Calculations on zirconium substituting for hafnium in ordered Hf$_{0.5}$Ti$_{0.5}$Ge (No. 38) (with 12.5% zirconium) with GGA-PBEsol yield a density of states within about 0.4 eV of the Fermi level of 0.514 states/eV per atom.
With GGA-PBEsol, we obtain for ordered CdInAl$_{0.5}$Ga$_{0.5}$O$_4$ (No. 160) a density of 6.457 g/cm³, a mean distance to the nearest neighbour of 2.016 Å, a lattice constant a of 3.348 Å, a lattice constant c of 53.97 Å, a mean distance from Al to its 5 nearest neighbours of 1.904 Å and a mean distance from Ga to its 5 nearest neighbours of 1.942 Å.
Calculations on Bi1 Sb1 Te3 (No. 160) with DFT-LDA (remark: doubtful: the gap is so narrow that the bands may be crossed or inverted) yield a calculated smallest direct gap of 0.046 eV.
Calculations on a (110) film of MgAg2La (about 10 Å thick (on the ordered crystal's own axes)) with r²SCAN yield a density of states within about 0.2 eV of the Fermi level of 0.740 states/eV per atom.
Calculations on the (11-20) surface of IrCo (R-3m) (9.2 Å film) with MACE-MPA-0 (machine-learned potential) yield a surface energy of 2.56 J/m2.
With r²SCAN, we obtain for a neutral boron interstitial defect in Hf1 N3 Ti1 Zr1 (No. 156) (24 atoms per supercell, pure elements as reference) a formation energy of 6.17 eV.
Calculations on Ga substituting for Hg (site 4 of 4) in Cd2Hg4S3Te3 (P3m1) (25% Ga) with GGA-PBEsol yield a lattice constant a of 4.388 Å, a lattice constant c of 20.94 Å, a mean distance from the doped site to its 4 nearest neighbours of 2.523 Å and a change in volume per atom of -1.739 %.
With DFT-LDA, we obtain for a neutral chromium self-interstitial in Cr2 S3 (No. 148) (30-atom host supercell) a largest shift of a host atom of 0.127 Å.
Calculations on aluminum substituting for germanium (next to 2 Ge, 2 Pd and 4 Pt) in Ge2 Pd1 Pt3 Si2 (No. 6) (with 25% aluminum) with r²SCAN yield a density of states within about 0.4 eV of the Fermi level of 0.230 states/eV per atom.
With PET-OMat-S (machine-learned potential), we obtain for a neutral Y-on-Hf antisite (next to 2 Co) in Y3Hf3CoHg2 (Amm2) (27-atom cell, from the pure elements) a formation energy of 0.08 eV.
Calculations on a sheet of TiSTe (P3m1) (1 layer) with PBE+D3(BJ) (remark: doubtful) yield a work function of 5.11 eV.
With GGA-PBEsol, we obtain for ordered GaAs$_{0.2}$Sb$_{0.8}$ (No. 82) a formation energy of -0.15 eV/atom.